- CrTi<sub>3</sub>Zr<sub>2</sub>N<sub>6</sub> [Amm2, no. 38]: PBEsol average DOS within approximately ±0.4 eV of the Fermi level 0.392 states/eV per atom, spin polarization P close to the Fermi level 0.88 %, highest spin moment of any atom 2.125 μB